crystal & symmetry & case & functional & remark & formation energy [eV/atom] \\
\hline
W3MoSTe7 & Pm & sheet, 1 layer & SevenNet-0 (machine-learned potential) & doubtful: it includes the strain energy of another functional's geometry & -0.25 \\
Mn$_2$P$_2$As$_3$BrCl$_2$ & Cm & - & vdW-DF-cx & doubtful: it includes the strain energy of another functional's geometry & -0.30 \\
MgSn$_5$O$_6$ & Pmm2 & - & MACE-MPA-0+D3(BJ) (machine-learned potential) & - & -1.64 \\
In4GaSb5 & Imm2 & - & WC & doubtful: it includes the strain energy of another functional's geometry & -0.08 \\
InAl2Sb3 & I-4m2 & - & DFT-PBEsol & - & -0.09 \\
Ir$_4$Ni$_3$PdGe$_3$Si$_5$ & Pm & - & PET-OMat-S (machine-learned potential) & - & -0.49 \\
LiNbO$_2$ (lithium niobite) & P6$_3$/mmc & - & DFT-PBE & doubtful: it includes the strain energy of another functional's geometry & -2.38 \\
LiMg$_3$Ag$_4$ & Im$\bar{3}$m & - & DFT-PBE & - & -0.25 \\